DFT results

DFT-HSE06 predicts that rhombohedral Cs₂TeN₂ in R3̄m, #166 has a cell volume per atom of 37 Å3/atom.